r²SCAN gives a Si-for-Ga substitution in Co7 Ga1 (Fm-3m) (1 in 4) an a-axis lattice constant of 7.078 Å, an average bond length at the dopant site (12 nearest neighbors) of 2.467 Å and an atomic volume change ΔΩ/Ω$_{0}$ of -0.920 %.

r²SCAN+SOC predicts that Zr substituting for Sc (site 2 of 3) in Sc5Ru4Rh (P4/mmm) (1 in 20) has a substitution energy of -0.63 eV.

GGA-PBEsol predicts that Fe2PtPdNi2 (P4/mmm) (remark: without LO-TO splitting) has a highest optical phonon frequency at Γ of 276 cm⁻¹.

DFT-LDA gives ZnCuCr4Se8 (F-43m) an atomic volume of 19.0 Å³/atom.